{"formula": "(100)-oriented Ag3Br2Cl2 surface", "sg": "P-1, no. 2", "case": "7.8 Å thin film", "xc": "vdW-DF2", "ionisation energy [eV]": 6.7}
{"formula": "RuAl2 intermetallic", "sg": "Fddd, no. 70", "case": "Pb_Ru, sublattice concentration 1/8", "xc": "vdW-DF-cx", "theoretical energy gap between occupied and unoccupied states [eV]": 0.000}